DFT results

According to LDA, Sr2Ge3Se8 (C2/m) has a density of states within about 0.4 eV of the Fermi energy of 0.313 states/eV per atom.